Simulation summary

oxygen vacancy (V_O) in a-InGaZnO4, averaged across samples
functional: HSE06 + transition-state theory with r2SCAN prefactors
remark: a learned potential made the glass; not checked against measurements
log₁₀(D / cm² s⁻¹) at 100 °C for E_F = E_CBM, including trapping at q = 0: -19.9
log₁₀(D / cm² s⁻¹) at 200 °C for E_F = E_CBM, including trapping at q = 0: -16.0
log₁₀(D / cm² s⁻¹) at 300 °C for E_F = E_CBM, including trapping at q = 0: -13.4
log₁₀(D / cm² s⁻¹) at 400 °C for E_F = E_CBM, including trapping at q = 0: -11.6